{"compound": "CeUSb2", "space_group": "P-3m1", "method": "r²SCAN", "magnetization M [Bohr magnetons per atom]": 1.0}
{"compound": "Zn12TiS13", "space_group": "R3", "method": "HSE", "remark": "the magnetic order is undecided", "magnetization M [Bohr magnetons per atom]": 0.1}